Calculated properties

r²SCAN predicts that monoclinic Rh₃CoAs₄ in Pm, #6 has a volume per atom of 15.1 Å³/atom.

r²SCAN predicts that trigonal La₃N₂S in P3̄m1, #164 has a visible light transmittance of a 10 nm film of 87 %, a width of the hyperbolic region of 0.32 eV and a mean interband ε″ (800–2500 nm) of 9.3.

r²SCAN gives Mg4RhAg2 in R-3m a L* of 85, a color coordinate a* of 1, a CIE b* of 3 and a CIELAB chroma C* of 3.

r2SCAN+U predicts that Sr3YNi2O8 in Amm2 has a density of states at the Fermi level of 0.068 per eV per atom.

r²SCAN gives orthorhombic Mn₃Si in Pmm2, #25 a mean Bader atomic volume of manganese of 12.1 Å³ and a mean Bader atomic volume of silicon of 15.4 Å³.

r2SCAN+rVV10 gives C6H8N2O2S in P-1 a NN H–N separation of 1.03 Å, a NN C–H separation of 1.09 Å, a NN C–O separation of 1.22 Å, a NN C–N separation of 1.36 Å and a NN C–S separation of 1.65 Å.

r²SCAN gives GdPd2O4 in I41/a an elastic modulus c16 of 28.8 GPa.

r²SCAN gives hexagonal EuCl₃O₁₂ in P6₃/m, #176 a Eu magnetic moment of 6.08 μ_B.

r²SCAN predicts that trigonal CdAcIO₆ in P312, #149 has a formation energy relative to the convex hull of 0.0 meV/atom, a crystal binding energy relative to isolated atoms of 4.15 eV atom⁻¹, a density of 6.76 g cm⁻³ and an energy of formation including the spin-orbit interaction of -1.598 eV atom⁻¹.

r²SCAN gives orthorhombic Mg₇Cu₁₇O₂₄ in Pmm2, #25 an effective electron mass in the a direction of 2.8 m₀, a me* along c of 3.2 m₀ and a me* along b of 8.1 m₀.

r2SCAN+rVV10 shifted to the HSE06 gap predicts that triclinic C₂₄H₂₀N₂O₁₀ in P1, #1 has a zero-frequency electronic refractive index of 1.79, an electronic dielectric constant of 3.20, an index of refraction n for 589 nm light of 1.86, a static electronic birefringence of 0.488, a 589 nm birefringence of 0.584 and a V-number of 14.

r²SCAN gives rhombohedral Ti₃PtTe₆ in R3̄, #148 a ΔHf of -0.70 eV atom⁻¹.

r2SCAN+rVV10 predicts that La4PdSe3 in P2/c has a mean Bader atomic volume of lanthanum of 23.4 Å³, a mean Bader atomic volume of palladium of 33.9 Å³ and a mean Bader atomic volume of selenium of 32.7 Å³.

r²SCAN gives Cs3PO3F2 in Fmm2 a formation energy relative to the convex hull of 1 meV/atom, a crystal binding energy relative to isolated atoms of 4.41 eV atom⁻¹ and a density of 4.40 g cm⁻³.

r²SCAN gives orthorhombic Ga₂ZnBa₃ in Cmmm, #65 a mean net atomic charge of Ba from Bader analysis of 1.08 e, a mean net atomic charge of Zn from Bader analysis of -0.94 e and a mean net atomic charge of Ga from Bader analysis of -1.15 e.

r2SCAN+U predicts that orthorhombic TiSrNaF₆ in P2₁2₁2₁, #19 has an electric field gradient (EFG) Vzz at sodium nuclei of 0.58 ×10²¹ V/m², a ηQ(Na) of 0.64, an absolute value of the nuclear quadrupole coupling constant of sodium of 1.47 MHz, a Na NQR frequency ν_NQR (highest line) of 0.781 MHz, an electric field gradient (EFG) Vzz at strontium nuclei of -1.88 ×10²¹ V/m² and a ηQ(Sr) of 0.64.